Simulation summary

- amorphous InGaZnO4 (cooled at 270 K/ps), Ga atom (neighbours O at 1.83, 1.86, 1.89 and 1.91 Å; nearest metal Ga at 2.84 Å), defect-free, quenched sample 7: r2SCAN ΔSCF (remark: not checked against measurements; a learned potential made the glass) XPS chemical shift ΔE_b of the Ga 2p level relative to its mean in the defect-free film 0.59 eV